Calculated properties

Within r²SCAN shifted to the HSE06 gap, silicon nitride imide (space group Cmc2_1, no. 36) is found to have a real part of the refractive index for E ∥ a at 589 nm of 1.85, a refractive index along the b axis at 589 nm of 1.88 and a c-axis refractive index at 589 nm of 1.89.
Within r²SCAN+rVV10 shifted to the HSE06 gap, the gallium rhodium chloride GaRhCl6 (space group C2, no. 5) is found to have a RI (λ = 589 nm, ⊥ ab plane) of 2.04, a real part of the refractive index for E ∥ a at 589 nm of 2.16 and a refractive index along the b axis at 589 nm of 2.16.
the lanthanum cerium beryllium nitride LaCeBeN3 (space group P2_1/m, no. 11) was studied in r²SCAN shifted to the HSE06 gap, where its n at 589 nm along the indicatrix axis 36° from the crystallographic c axis equals 3.28, its refractive index at 589 nm for light polarized at 46° to a equals 3.41 and its refractive index along the b axis at 589 nm equals 3.54.
the sodium praseodymium holmium selenide Na2PrHoSe4 (space group P2/m, no. 10) was studied in r²SCAN+rVV10 shifted to the HSE06 gap, where its RI (λ = 589 nm, ⊥ ab plane) equals 2.44, its refractive index along the b axis at 589 nm equals 2.62 and its real part of the refractive index for E ∥ a at 589 nm equals 2.63.